Computed values

Compound	Case	Method	Remark	Core-level Ir 4f7/2 binding energy (from the Fermi level, calibrated to one measured line) [eV]	Core-level Ir 4f7/2 binding-energy shift (relative to the substrate's own line) [eV]
O-covered Ir(111) (0.25 ML, fcc sites, 2×2)	surface Ir atom (bonded to H, O and 9 Ir; 1.2 Å below the adsorbate-free surface's top heavy atom; one of 2 alike) beside reacted H2 (split into 2 × H (on Ir)), coverage = 0.98/nm2	PBEsol ΔSCF on r²SCAN+rVV10 geometries	other products may be lower	60.67	-0.14